Calculated properties

1. CH3F/monolayer MoS2, freestanding, molecular adsorption, coverage 0.72 nm⁻²: r2SCAN+rVV10 adsorbate net charge from Bader analysis -0.01 e, vacuum level shift ΔE_vac due to adsorption -0.20 eV
2. NH3* on Ir(111) at an acac precoverage of 3.1 nm⁻², 1.61 nm² cell, acac: acetylacetonate: rev-vdW-DF2 (remark: the layer rearranges into a higher form than its reference, and a lower one may exist; the layer has a lower arrangement that the search missed; the search may have missed a lower arrangement of the layer) q_ads (Bader) 0.24 e, change in work function due to adsorption -0.25 eV, highest harmonic vibrational frequency of the adsorbate 3441 cm⁻¹
3. NCCN on Rh(111): rev-vdW-DF2 q_ads (Bader) -0.66 e, work-function difference between the surface with and without the adsorbate, one adsorbate per 1.01 nm² 0.73 eV, highest harmonic vibrational frequency of the adsorbate 2189 cm⁻¹
4. CHCHCHCO on Ru(0001): rev-vdW-DF2 q_ads (Bader) -0.99 e, work-function difference between the surface with and without the adsorbate, one adsorbate per 1.02 nm² -0.38 eV, highest harmonic vibrational frequency of the adsorbate 3060 cm⁻¹
5. CHCCHCHCO on Mo(110): rev-vdW-DF2 q_ads (Bader) -2.28 e, work-function difference between the surface with and without the adsorbate, one adsorbate per 1.12 nm² -0.42 eV, highest harmonic vibrational frequency of the adsorbate 3049 cm⁻¹
6. N,N'-dimethyl-2,4-pentanediimine (enamine) adsorbed on hydroxylated α-Al2O3(0001), with 15.3 bridging OH per nm², molecular adsorption, coverage 0.73 nm⁻²: r2SCAN+rVV10 adsorbate net charge from Bader analysis 0.05 e, vacuum level shift ΔE_vac due to adsorption 0.23 eV
7. SiMe3(NMe2) adsorbed on bare TiN(100), molecular adsorption, coverage 0.86 nm⁻²: r2SCAN+rVV10 adsorbate net charge from Bader analysis -0.07 e, adsorbate-induced work function change -0.69 eV
8. imidazole adsorbed on 4H-SiC(0001), with one OH on each top Si atom, molecular adsorption, coverage 1.02 nm⁻²: r2SCAN+rVV10 (remark: an idealized termination) adsorbate net charge from Bader analysis 0.06 e, vacuum level shift ΔE_vac due to adsorption -0.73 eV
9. SiHOCH3* on Si-terminated NbSi2(10-12): rev-vdW-DF2 (remark: the surface itself rearranges) q_ads (Bader) -0.25 e, work-function difference between the surface with and without the adsorbate, one adsorbate per 1.53 nm² -0.27 eV, highest harmonic vibrational frequency of the adsorbate 3025 cm⁻¹
10. CH2 on Cu(111): rev-vdW-DF2 q_ads (Bader) -0.47 e, work-function difference between the surface with and without the adsorbate, one adsorbate per 0.9 nm² -0.19 eV, highest harmonic vibrational frequency of the adsorbate 2954 cm⁻¹
11. Al(CH3)3Cl adsorbed on Al/Co-terminated CoAl(110): rev-vdW-DF2 (remark: some starts fell apart, so it may be short-lived) q_ads (Bader) -0.54 e, work-function difference between the surface with and without the adsorbate, one adsorbate per 0.91 nm² 0.16 eV, highest harmonic vibrational frequency of the adsorbate 3084 cm⁻¹
12. Al(C2H5)2* on Al-terminated RuAl(100): rev-vdW-DF2 q_ads (Bader) 0.29 e, work-function difference between the surface with and without the adsorbate, one adsorbate per 1.07 nm² -0.06 eV, highest harmonic vibrational frequency of the adsorbate 2976 cm⁻¹
13. SiHCl3 on α-cristobalite SiO2(101) with 4.9 Si-CH3/nm², molecular adsorption, coverage 0.61 nm⁻²: r2SCAN+rVV10 adsorbate net charge from Bader analysis 0.00 e, vacuum level shift ΔE_vac due to adsorption 0.20 eV
14. CCHCHCHC adsorbed on Si-terminated Mo5Si3(110): rev-vdW-DF2 q_ads (Bader) -3.36 e, work-function difference between the surface with and without the adsorbate, one adsorbate per 1.01 nm² -0.33 eV, highest harmonic vibrational frequency of the adsorbate 3054 cm⁻¹
15. CCN* on Al-terminated Al3Ti(110): rev-vdW-DF2 q_ads (Bader) -2.54 e, work-function difference between the surface with and without the adsorbate, one adsorbate per 1.4 nm² -0.05 eV, highest harmonic vibrational frequency of the adsorbate 1810 cm⁻¹
16. adsorbed C2 on Al/Ni-terminated NiAl(110): rev-vdW-DF2 q_ads (Bader) -1.72 e, work-function difference between the surface with and without the adsorbate, one adsorbate per 0.94 nm² 0.15 eV, highest harmonic vibrational frequency of the adsorbate 1664 cm⁻¹